crystal & space group & case & functional & remark & result \\
\hline
hydroxylated anatase TiO$_{2}$(001) at a terminal OH coverage of 4.7 nm⁻² & - & C atom (in C8H20N2Ti; bonded to 3 H and C; one of 4 alike) of the adsorbed product of the step O-H* + O-Ti(NEt2)3* → (O)2Ti(NEt2)2* + HNEt2 (earlier: Ti(NEt2)4 binds at O-H and loses NEt2 as HNEt2), coverage = 0.78/nm2 & r²SCAN ΔSCF on r²SCAN+rVV10 geometries & not checked against measurements; the real surface's full reconstruction is left out; the product may have lower forms & core-level C 1s binding-energy shift (relative to C bonded to 3 H and C in gaseous Ti(NEt2)4) 0.24 eV; initial-state part of the C 1s shift (relative to C bonded to 3 H and C in gaseous Ti(NEt2)4) 0.96 eV; final-state (screening) part of the C 1s shift (relative to C bonded to 3 H and C in gaseous Ti(NEt2)4) -0.72 eV \\
a-In–Ga–Zn–O with cation ratio In:Ga:Zn = 1:4:1 & - & O atom (bonded to 1 In, 1 Ga and 1 Zn; 3.89 Å from the defect) at an O vacancy (charge +2; the missing O was bonded to 1 In and 2 Ga; nearest metals Ga at 2.1 Å, In at 2.1 Å, Ga at 2.6 Å, Ga at 3.0 Å and In at 3.5 Å) & HSE06 on r²SCAN geometries & such values missed their lab check; a learned potential made the glass & ¹⁷O NMR quadrupolar coupling parameter C_Q 5.08 MHz \\
HfO$_{2}$(-111) (monoclinic, fluorinated, F coverage 18.3 nm⁻²) & - & F atom (bonded to C; one of 3 alike) of intact adsorbed CF3COOH, coverage = 0.76/nm2 & HSE06 ΔSCF on r²SCAN+rVV10 geometries & its lab check passed, but had no case like this; the surface is metastable, as it has a lower form; a bond of the surface opens & BE(F 1s) relative to E$_{vac}$ of the surface prior to adsorption (single-line experimental calibration) 694.56 eV \\
In$_{0.5}$Ga$_{0.5}$As(110) (clean surface) & - & F atom (bonded to As of the surface) of reacted SF6 (split into F3S (with no bond to the surface), F (on In), F (on As) and F (on Ga)), coverage = 0.69/nm2 & r²SCAN+rVV10 & the alloy is an ordered stand-in; other products may be lower & distance from adsorbate F to the bonded surface As atom 1.79 Å; vertical position with respect to the top non-H surface atom prior to adsorption 0.8 Å \\
bare Au(111) substrate & - & ordered monolayer of the amine C8H19N (R-NH2 → RNH2*, R = octyl), coverage 3.92 molecules nm⁻², 2 per surface cell & rev-vdW-DF2 & not checked against measurements; without the herringbone reconstruction & bare-substrate work function 5.50 eV \\
cubic Y$_{2}$O$_{3}$ & - & Si$_{\mathrm{Y}}$-Ca$_{\mathrm{Y}}$ associate, charge -1, spin 1/2, on the Y site with 6 O at a mean 2.28 Å and the Y site with 6 O at a mean 2.28 Å, about C1 symmetry, nucleus: Y with 6 O at 2.22 to 2.68 Å, 3.89 Å from the atom with the most spin & hybrid DFT (HSE06) & hardly checked against measurements for such a metal; this charge is never the stable one; the orbital term is left out, and may be large; the isotropic part lacks core polarization & yttrium-89 principal hyperfine coupling closest to zero -56.7 MHz; intermediate-magnitude principal value of the ⁸⁹Y hyperfine tensor -58.6 MHz; ⁸⁹Y HFC principal value (largest in magnitude) -72.8 MHz \\
HfZrO4 & Pc & Ta on Hf's site, net spin 0 μB at charge +1 and 1 μB at charge 0 & r²SCAN + one-dimensional multiphonon theory with HSE06 coupling & from an extrapolated curve; near or past the s-wave limit, so it only shows fast capture; such values missed their lab check badly, and real capture can be far faster & direct NMP electron capture cross section, 300 K, charge state +1 1.9e-13 cm² \\
loss of one H atom from adsorbed (CH₃)₂NNH₂ to the Rh(111) surface, leaving CH₃N(CH₂)NH₂* and H*, at a chlorine precoverage of 6.0 atoms per nm² & - & 1.01 nm² cell & rev-vdW-DF2 & this method missed its lab check on clean surfaces' barriers & forward activation barrier from the adsorbed reactant 0.66 eV; E$_{TS}$(covered) − E$_{TS}$(clean), both relative to the gas phase 0.15 eV \\
TS of the protolysis WH$_{2}$Br$_{3}$(g) + H$_{2}$(g) → WH$_{3}$Br$_{2}$(g) + HBr(g) & - & on the S = 1/2 spin surface & ωB97X-D3(BJ) & - & imaginary frequency ν‡ (absolute value) 499 cm⁻¹; sum of Hirshfeld charges on the atoms of the first reactant -0.05 e; excess of spin-up over spin-down electrons on the first reactant's atoms 1.01 \\
amorphous In-Ga oxide (In:Ga = 1:2) & - & Ga atom (bonded to 4 O; 3.62 Å from the defect) at interstitial H (charge +1; as a hydroxyl; nearest metals Ga at 2.4 Å, Ga at 2.5 Å, In at 3.0 Å, Ga at 3.2 Å and Ga at 3.3 Å) & DFT (r2SCAN) & not checked against measurements; a learned potential made the glass; includes a lasting rearrangement of the glass; without the cell's charged background, about 0.2 eV higher per unit of positive charge; with the core hole its sign may differ & Ga 1s BE shift (initial state only) vs. mean Ga BE of the defect-free film -0.11 eV; initial-state Ga 1s core-level binding energy shift relative to the same atom in the defect-free structure 0.09 eV \\
adsorbate-free W(110) & - & surface W atom (bonded to 10 W, and to 2 C of the adsorbate; 0.1 Å below the adsorbate-free surface's top heavy atom) beside intact adsorbed hexafluorobutadiene, coverage = 0.88/nm2 & PBEsol ΔSCF on r²SCAN+rVV10 geometries & its lab check passed, but had no case like this; at best metastable, as a reacted form is lower & W 4f7/2 binding energy (referenced to the Fermi level, calibrated to one measured line) 30.81 eV; W 4f7/2 relative binding energy (substrate line set to zero) -0.58 eV \\
monoclinic ZrO$_{2}$ & - & Ga$_{\mathrm{Zr}}$-Cl$_{\mathrm{O}}$ associate, charge +1, spin 1/2, on the O site with 3 Zr at a mean 2.09 Å, about C1 symmetry, nucleus: O with 2 Zr at 2.05 to 2.11 Å and 1 O at 2.26 Å, with the most spin & PBEsol on HSE06 geometries & this charge is never the stable one & isotropic part of the ¹⁷O hyperfine tensor -31.5 MHz; uniaxial hyperfine constant b of the oxygen-17 nucleus (A∥ = a + 2b) -78.3 MHz; ¹⁷O C$_{Q}$ -8.34 MHz; net spin within the atom's Voronoi cell 0.514 electrons \\
gas-phase reaction between RuO$_{4}$ and HF yielding the addition product RuO$_{3}$(OH)F & - & - & ωB97X-D3(BJ) & a species has a lower, rearranged form & q$_{Hirshfeld}$(Ru) in the product 1.07 e \\
solid Ni & Fm-3m & etch reaction Ni(s) + CO(g) → Ni(CO)(g) & r²SCAN+rVV10 & not checked against measurements & overall reaction energy, normalised to the number of atoms removed 2.71 eV \\
adsorbed CH$_{3}$C(CH$_{3}$)N → adsorbed CH$_{3}$C(CH$_{2}$)N + adsorbed H on θ-CuAl$_{2}$(101) with Al/Cu termination & - & - & rev-vdW-DF2 & this method missed its lab check & forward activation barrier from the adsorbed reactant 0.95 eV \\
a-In–Ga–Zn–O with cation ratio In:Ga:Zn = 3:2:1 & - & O atom (bonded to 2 Ga and 1 Zn; 3.62 Å from the defect) at an O vacancy (charge +2; the missing O was bonded to 2 In, 1 Ga and 1 Zn; nearest metals In at 2.3 Å, In at 2.3 Å, Ga at 2.3 Å, Zn at 2.4 Å and Ga at 3.6 Å) & HSE06 on r²SCAN geometries & such values missed their lab check; a learned potential made the glass; includes a lasting rearrangement of the glass & ¹⁷O NMR quadrupolar coupling parameter C_Q 4.63 MHz \\
amorphous In-Ga oxide (In:Ga = 3:1) & - & O atom (neighbours In at 2.06 Å (which has 5 O), In at 2.14 Å (5 O), In at 2.14 Å (5 O)), defect-free, quenched sample 8 & DFT (r2SCAN) & not checked against measurements; a learned potential made the glass & O 1s BE shift (initial state only) vs. mean O BE of the defect-free film -0.27 eV \\
CCHCHCHC* → CHCHC* + CHC* on Ir(100) & - & - & r²SCAN+rVV10//rev-vdW-DF2 & the same calculation in rev-vdW-DF2 missed its lab check & forward activation barrier from the adsorbed reactant 1.25 eV \\
heavily Tl-doped In$_{2}$O$_{3}$ (Ia-3) with 1.56% substitution on the In sublattice (4.8×10²⁰ cm⁻³) & - & periodically repeated neutral dopants, site with 6 O neighbors and point symmetry 2, r2SCAN lattice constants of the pristine host, no SOC & LAK on r²SCAN geometries & the same calculation in HSE06 missed its lab check; another form is close in energy, and other methods may prefer it; other states lie between the host-like edges & calculated energy gap change due to doping, between the band edges of host character -0.043 eV \\
hydroxylated hexagonal La$_{2}$O$_{3}$(0001) at a coverage of 10.0 OH per nm² & - & gain peak (mostly the umbrella of CH3 bonded to Si) in the infrared difference spectrum (after less before, reacting groups only, field normal to the surface, 20 cm-1 line width) of the step O-H* + SiMe3(NMe2) → O-SiMe3* + HNMe2, 1.2 nm² supercell & r²SCAN+rVV10 & not checked against measurements; one of several forms of this termination; the product may have lower forms & increase in I$_{IR}$ per cell, reported as one line of the same peak amplitude 18 km/mol \\
α-cristobalite SiO$_{2}$(101) with 4.9 Q3 silanols (single Si-OH) per nm² & - & reaction O-Ni(acac)* + HCOOH → O-Ni(O2CH)* + Hacac (co-reactant's ligand exchange; following O-H* + Ni(acac)2 → O-Ni(acac)* + Hacac; the grafted Ni is bonded to one O and one OH of the surface), surface cell area 1.63 nm² & RPBE//r²SCAN+rVV10 & not checked against measurements & adsorption energy before reaction (negative if bound) -0.47 eV; energy of reaction between isolated reactants and isolated products 0.42 eV; overall reaction energy at the best site found, separated reactants to separated products 0.18 eV; reaction energy ΔE, separated reactants → adsorbed products (before desorption) 0.62 eV; energy required to desorb the gaseous product -0.20 eV \\
reconstructed amorphous Si$_{3}$N$_{4}$ with NH$_{2}$ and NH, plus 3.4 HF per nm² & - & recoil ejection of Si from the surface, kick along the outward normal to the Si atom and not to its ligands, which has 3 Si-N and 1 Si-F bonds to the surface or its ligands and lies 2.02 Å below the highest atom, 1.16 nm² cell at 0 K & PBEsol on r²SCAN geometries & not checked against measurements; a learned potential made the glass & energy cost of removing a neutral silicon atom with all atomic positions fixed 18.97 eV \\
an isolated pair of neutral Os and Ir atoms & - & lowest electronic state found, relative to the separate atoms & scalar-relativistic MP2 & not checked against measurements; lacks spin-orbit coupling, which matters here & pair potential V(r) at r = 1.1 Å 181.4 eV; pair potential V(r) at r = 1.2 Å 108.7 eV; pair potential V(r) at r = 1.3 Å 63.61 eV; pair potential V(r) at r = 1.4 Å 35.71 eV; pair potential V(r) at r = 1.5 Å 18.48 eV \\
aqueous acid attack by H$_{3}$O⁺ on cluster-modeled SiO$_{2}$ (Si(OH)F$_{2}$-OSiH$_{3}$) with hydrolytic Si-O bond rupture & - & 1 M etchant, 4 more waters treated explicitly, associative channel & r²SCAN-D4/SMD//B3LYP-D4 & this method missed its lab check; the change with temperature is unreliable; probably too high, as the hydronium must stay beside the bond & log10 of the per-bond transition state theory rate in s⁻¹ at 80 °C in 1 M etchant 2.7; log10 of the per-bond transition state theory rate in s⁻¹ at 160 °C in 1 M etchant 2.7 \\
zinc-blende phase of Al$_{0.67}$Sc$_{0.33}$N in which silicon substitutes for 8.33% of the cations and carbon for 8.33% of the anions & - & 0 GPa, Al$_{28}$Sc$_{16}$Si$_{4}$C$_{4}$N$_{44}$ quasirandom supercell, single configuration & DFT (PBEsol) & not checked against measurements & a lattice parameter 4.530 Å \\
hydrolytic cleavage of the silicon–germanium bond of the SiGe model compound Si(GeH$_{3}$)(SiH$_{3}$)(OH)-GeH$_{3}$ by H2O in an aqueous medium & - & 3 additional explicit water molecules, pure water, direct pathway without an adduct & LC-ωPBE-D3(BJ)/SMD//B3LYP-D4 & this method missed its lab check & relative Gibbs energy of the pre-reactive complex (25 °C, separated reactants as zero) 12.2 kJ mol⁻¹; Gibbs energy of the first transition state relative to the separated reactants (Si-O forms, Si-Ge breaks and 2 H transfers, 25 °C) 99.9 kJ/mol; ΔG of the intermediate vs. separated reactants (bond broken, new group bound to the center, 25 °C) 86.4 kJ mol⁻¹; ΔG(TS2, 2 H transfers) vs. separated reactants at 25 °C 87.9 kJ mol⁻¹; ΔG$_{PC}$ relative to isolated reactants (T = 25 °C) -56.9 kJ mol⁻¹ \\
rhombohedral BaTiO$_{3}$ & R3m & point defect Si$_{\mathrm{Ti}}$, each chemical potential set to the energy per atom of the pure element & rev-vdW-DF2 with HSE06 band edges & not checked against measurements & formation energy ΔE$_{f}$ with the Fermi level at the center of the bandgap 2.72 eV; most stable charge state with the Fermi level at midgap 0.00 e \\
surface reaction N$_{2}$O_ads → N$_{2}$_ads + O_ads on Mo(110) with 2.7 × 10¹⁴ cm⁻² of preadsorbed CH$_{2}$CHCH$_{2}$ & - & 1.12 nm² surface supercell & optB88-vdW//rev-vdW-DF2 & the same calculation in rev-vdW-DF2 missed its lab check on clean surfaces' barriers & activation barrier for the back reaction starting from separately adsorbed products 3.04 eV; transition-state level on the energy profile, with the gas-phase reactant as zero -3.24 eV \\
gas-phase dissociative ionization e⁻ + MgCp(SiMe3) → Mg(SiMe3)⁺ + Cp + 2 e⁻ & - & - & PBE0-D3(BJ)//ωB97X-D3(BJ) & not checked against measurements & minimum energy thermochemically required for the reaction at 0 K 9.29 eV \\
gaseous Rh(MeCp)(C4H6) & - & name: (butadiene)(methylcyclopentadienyl)rhodium & binary-encounter-Bethe (BEB) theory on G0W0 levels//ωB97X-D3(BJ) & not checked against measurements & total electron-impact ionization cross section Q$_{ion}$(50 eV) 32.2 Å²; total electron-impact ionization cross section Q$_{ion}$(70 eV) 33.6 Å²; total electron-impact ionization cross section Q$_{ion}$(100 eV) 32.5 Å²; total electron-impact ionization cross section Q$_{ion}$(200 eV) 25.6 Å²; total electron-impact ionization cross section Q$_{ion}$(500 eV) 15.0 Å²; total electron-impact ionization cross section Q$_{ion}$(1000 eV) 9.08 Å² \\
GaP & F-43m & Ni on Ga's site at the Ga core of the 90° Shockley partial, Burgers vector 1/6⟨112⟩, line along ⟨110⟩, glide plane (111), core structure: glide set, with the double-period reconstruction, one defect per 15.4 Å of line & HSE06 on r²SCAN geometries & not checked against measurements & equilibrium charge state q at the dislocation core for E$_{F}$ = E$_{VBM}$ + E$_{g}$/2 0.00 e; equilibrium charge state q in the bulk for E$_{F}$ = E$_{VBM}$ + E$_{g}$/2 -1 e; (+2/0) transition level above the bulk valence band maximum for the defect at the dislocation core 0.85 eV; charge transition level ε(0/-1) in the bulk, relative to the VBM 0.38 eV; charge transition level ε(-1/-2) in the bulk, relative to the VBM 1.64 eV \\
WBr₅ adsorbate on a tetragonal WSi₂(112) slab with Si termination and a pre-existing H adlayer of 7.2 atoms nm⁻² & - & 1.24 nm² cell & rev-vdW-DF2 & the layer rearranges into a higher form than its reference, and a lower one may exist & minimum adsorbate–surface W–Si distance 2.52 Å; minimum adsorbate–surface Br–Si distance 2.32 Å; max. W-Br bond length (adsorbate) 2.98 Å \\